With LDA, we obtain for a (100) thin film of CaCuP$_2$ (around 10 Å in thickness, indices relative to the ordered structure's axes) (remark: doubtful) a density of states within about 0.2 eV of the Fermi energy of 0.331 states/eV per atom. With HISS, we obtain for hexagonal Al$_3$IrPd$_2$Y$_3$ in P$\bar{6}$2m a density of states within about 0.2 eV of the Fermi energy of 0.477 states/eV per atom. Calculations on tetragonal N$_4$NbTaTi$_2$ in I4/mmm with rev-vdW-DF2 yield a density of states within about 0.2 eV of the Fermi energy of 0.465 states/eV per atom. With PBEsol, we obtain for monoclinic Co$_5$Pt$_2$ in C2/m a density of states within about 0.2 eV of the Fermi energy of 1.010 states/eV per atom, an electron spin polarization in an energy window around E$_F$ of -68.01 % and a maximum site-projected spin moment of 1.766 μ_B. With BEEF-vdW, we obtain for cubic HoIn$_3$ in Pm$\bar{3}$m a density of states within about 0.2 eV of the Fermi energy of 2.189 states/eV per atom, an average Fermi velocity of 2.032 10⁵ m/s, an electron spin polarization in an energy window around E$_F$ of -75.20 % and a maximum site-projected spin moment of 3.490 μ_B. Experimentally, it has an ordered moment of 9 μB (for Ho, 4.2 K). With r2SCAN+rVV10, we obtain for CaGe2As2 in R-3m a density of states within about 0.2 eV of the Fermi energy of 0.045 states/eV per atom. With r2SCAN, we obtain for tetragonal Ag$_3$Cu$_2$ in P4mm a density of states within about 0.2 eV of the Fermi energy of 0.288 states/eV per atom. With LDA, we obtain for tetragonal FeMgSc$_2$(110) surface in P4/mmm (film thickness 6.6 Å) a density of states within about 0.2 eV of the Fermi energy of 1.302 states/eV per atom.